DFT results

compound & symmetry & case & theory & result & measured \\
\hline
spinel cadmium aluminate & - & - & r2SCAN meta-GGA & calculated density 5.190 g/cm³; ⟨dNN⟩ 1.965 angstrom; a 8.386 angstrom; mean bond length between the Cd site and its 4 nearest neighbours 2.113 angstrom & - \\
cubic Cd2Ge & Fm-3m & - & r2SCAN meta-GGA & calculated density 7.096 g/cm³; ⟨dNN⟩ 2.828 angstrom; a 6.530 angstrom; mean bond length between the Cd site and its 4 nearest neighbours 2.828 angstrom & - \\
trigonal ordered Sn1.25Ge0.75C & P3m1 & - & GGA-PBEsol & calculated density 6.317 g/cm³; ⟨dNN⟩ 2.135 angstrom; a 3.467 angstrom; lattice parameter c 21.71 angstrom; mean bond length between the C site and its 4 nearest neighbours 2.070 angstrom & - \\
antiperovskite Ti3InC & Pm-3m & - & GGA-PBEsol & calculated density 6.061 g/cm³; ⟨dNN⟩ 2.274 angstrom; a 4.200 angstrom; mean bond length between the In site and its 12 nearest neighbours 2.970 angstrom & a = 4.207 Å (perovskite, carbon content approximate) \\
cubic BAs & F-43m & - & r2SCAN meta-GGA & calculated density 5.202 g/cm³; ⟨dNN⟩ 2.071 angstrom; a 4.784 angstrom; mean bond length between the As site and its 4 nearest neighbours 2.071 angstrom & density 5.22 g/cm³ (zincblende, 300 K), a = 4.778 Å (cubic) \\
cubic zirconium(IV) sulfide & Pa-3 & - & GGA-PBEsol & calculated density 4.182 g/cm³; ⟨dNN⟩ 2.566 angstrom; a 6.272 angstrom; d_min(Zr–any atom) 2.566 angstrom & ZrS2 (phase not stated): density 3.87 g/cm³ (hexagonal) \\
monoclinic InGa4BN6 & Cm & - & GGA-PBEsol & calculated density 6.128 g/cm³; ⟨dNN⟩ 1.831 angstrom; a 11.65 angstrom; lattice parameter b 3.153 angstrom; lattice parameter c 7.473 angstrom; β (conventional cell) 105.3 ° & - \\
cubic PtAg3 & Pm-3m & +0.75% (001) biaxial strain & GGA-PBEsol & calculated density 13.33 g/cm³; ⟨dNN⟩ 2.829 angstrom; shortest Ag–neighbor distance in the first coordination shell 2.829 angstrom; distance from Ag to its farthest first-shell neighbor 2.855 angstrom; strain component in the direction normal to (001) -1.091 % & - \\
hexagonal tungsten phosphide & P-6m2 & - & GGA-PBEsol & calculated density 12.49 g/cm³; ⟨dNN⟩ 2.448 angstrom; a 3.214 angstrom; lattice parameter c 3.192 angstrom; mean bond length between the P site and its 6 nearest neighbours 2.448 angstrom & WP (Pnma): density 12.4 g/cm³ \\
tetragonal Ag2ZnPbS4 & I-42m & - & r2SCAN meta-GGA & calculated density 5.415 g/cm³; ⟨dNN⟩ 2.420 angstrom; a 5.593 angstrom; lattice parameter c 12.09 angstrom; mean bond length between the Pb site and its 4 nearest neighbours 2.553 angstrom & - \\
orthorhombic TiMo & Cmmm & - & DFT-LDA & calculated density 7.955 g/cm³; ⟨dNN⟩ 2.608 angstrom; a 3.100 angstrom; lattice parameter b 4.618 angstrom; lattice parameter c 4.194 angstrom; mean bond length between the Mo site and its 8 nearest neighbours 2.694 angstrom & - \\
hexagonal Pt2Bi3 & P63/mmc & - & GGA-PBEsol & calculated density 13.81 g/cm³; ⟨dNN⟩ 2.831 angstrom; a 4.640 angstrom; lattice parameter c 13.12 angstrom; average distance from the Bi site to its first coordination shell 3.156 angstrom & - \\